Relaxed structures from a DFT study of the reaction Mo(CO)2* → Mo(CO)* + CO* on Mo(110) precovered with 11.6 C per nm²

They can include metastable forms and reference structures, such as a clean host or a free molecule. Learned potentials proposed many of the starting structures, and made any amorphous part.

A slab (C13Mo64), relaxed in rev-vdW-DF2 with the first 32 atoms held:
77
Lattice="10.9074 0 0 -3.6358 10.2836 0 0 0 22.5" pbc="T T F"
Mo 0 0 6
Mo 2.727 0 6
Mo 5.454 0 6
Mo 8.181 0 6
Mo -0.909 2.571 6
Mo 1.818 2.571 6
Mo 4.545 2.571 6
Mo 7.272 2.571 6
Mo -1.818 5.142 6
Mo 0.909 5.142 6
Mo 3.636 5.142 6
Mo 6.363 5.142 6
Mo -2.727 7.713 6
Mo 0 7.713 6
Mo 2.727 7.713 6
Mo 5.454 7.713 6
Mo 0.909 1.285 8.226
Mo 3.636 1.285 8.226
Mo 6.363 1.285 8.226
Mo 9.089 1.285 8.226
Mo 0 3.856 8.226
Mo 2.727 3.856 8.226
Mo 5.454 3.856 8.226
Mo 8.181 3.856 8.226
Mo -0.909 6.427 8.226
Mo 1.818 6.427 8.226
Mo 4.545 6.427 8.226
Mo 7.272 6.427 8.226
Mo -1.818 8.998 8.226
Mo 0.909 8.998 8.226
Mo 3.636 8.998 8.226
Mo 6.363 8.998 8.226
Mo 5.346 0.08 10.265
Mo 10.882 0.012 10.413
Mo 9.952 2.526 10.395
Mo 6.399 5.15 10.42
Mo 0.028 7.722 10.384
Mo -0.955 10.25 10.414
Mo 1.758 2.513 10.503
Mo 4.469 2.598 10.518
Mo 7.242 2.566 10.522
Mo -1.796 5.098 10.507
Mo 0.998 5.167 10.534
Mo -2.616 7.708 10.483
Mo 2.781 7.739 10.527
Mo 4.525 10.238 10.479
Mo 3.74 5.185 10.577
Mo 5.571 7.695 10.639
C 2.824 9.478 11.762
Mo 0.9 9.015 12.517
Mo 5.973 1.144 12.586
C 1.329 2.117 12.597
Mo 2.711 3.788 12.644
C 8.991 4.864 12.615
Mo -0.574 6.492 12.646
Mo 8.884 1.266 12.73
C 7.337 2.692 12.652
Mo -0.226 3.557 12.693
Mo 5.619 4.028 12.729
C 1.059 5.114 12.737
Mo 7.42 6.312 12.728
Mo 7.183 9.264 12.731
C 3.992 5.436 12.828
C -2.164 7.939 12.803
Mo 3 0.912 12.863
C 4.361 2.41 12.876
Mo 2.276 6.655 12.933
C 5.831 7.674 12.866
Mo 4.303 9.007 12.947
Mo 8.185 3.787 14.032
C 0.683 7.619 14.047
Mo 0.438 1.167 14.089
Mo 5.044 6.38 14.177
C 9.758 2.454 14.317
Mo -1.023 8.715 14.283
C 6.582 5.123 14.358
C 2.201 0.3 14.645
